Simulation summary

ωB97M-V//ωB97X-D3(BJ) predicts that the gas-phase dissociative ionization e⁻ + SiMe3(tBu) → SiMe2(tBu) + CH3⁺ + 2 e⁻ (remark: not checked against measurements) has a thermodynamic threshold energy at 0 K of 13.77 eV.
ωB97M-V//ωB97X-D3(BJ) gives the gas-phase dissociative electron attachment e⁻ + BMe2(StBu) → BMe2 + StBu⁻ (remark: not checked against measurements) a thermodynamic threshold energy at 0 K of 2.50 eV.
ωB97M-V//ωB97X-D3(BJ) gives the gas-phase dissociative ionization e⁻ + In(MeCp)Me → InMe + MeCp⁺ + 2 e⁻ (remark: not checked against measurements; a ground state's spin is unsure) a thermodynamic threshold energy at 0 K of 9.08 eV.
ωB97M-V//ωB97X-D3(BJ) predicts that the gas-phase dissociative ionization e⁻ + Mg(tBu)Cl → Mg(tBu) + Cl⁺ + 2 e⁻ (remark: not checked against measurements) has a thermodynamic threshold energy at 0 K of 17.83 eV.
ωB97M-V//ωB97X-D3(BJ) gives the reaction ScBr2(NH2)(g) + e⁻ → ScBr(NH2)⁺(g) + Br⁻(g) + e⁻ (remark: not checked against measurements) a thermodynamic threshold energy at 0 K of 7.75 eV.
B2GP-PLYP-D3(BJ)//ωB97X-D3(BJ) predicts that the gas-phase dissociative electron attachment e⁻ + GeBr3 → GeBr2 + Br⁻ (remark: not checked against measurements) has a thermodynamic threshold energy at 0 K of -1.74 eV.
r²SCAN-D4//ωB97X-D3(BJ) gives the reaction GeF2(OH)(g) + e⁻ → GeF(OH)⁺(g) + F⁻(g) + e⁻ (remark: not checked against measurements) a thermodynamic threshold energy at 0 K of 10.26 eV.
B2GP-PLYP-D3(BJ)//ωB97X-D3(BJ) gives the gas-phase ion-pair formation e⁻ + SiMe(OEt)2 → Si(OEt)2⁺ + CH3⁻ + e⁻ (remark: not checked against measurements) a thermodynamic threshold energy at 0 K of 9.94 eV.